We ran DFT-PBEsol on TaNbN2 in Amm2 and found that its D(E) averaged from about 0.4 eV below to about 0.4 eV above E_F is 0.190 states/eV per atom and its ΔE relative to the Pmma configuration is 2.123 meV atom⁻¹.
When Hf3Ti5Si8 in Pmm2 (at 20 GPa) is calculated with r²SCAN+rVV10, the D(E) averaged from about 0.4 eV below to about 0.4 eV above E_F is 0.431 states/eV per atom.
We ran PBE+D3(BJ) on B3 Ga2 N6 Y1 in P3m1, No. 156 (remark: doubtful) and found that its D(E) averaged from about 0.4 eV below to about 0.4 eV above E_F is 0.276 states/eV per atom.
We ran PBE+D3(BJ) on the molybdenum rhenium sulfide Mo3ReS8 in Imm2, No. 44 (+1% biaxial strain in the (001) plane) and found that its D(E) averaged from about 0.4 eV below to about 0.4 eV above E_F is 0.250 states/eV per atom, its E(ε) − E(0) is 1.212 meV atom⁻¹ and its mean in-plane normal stress in the tension-positive convention is 1.280 GPa.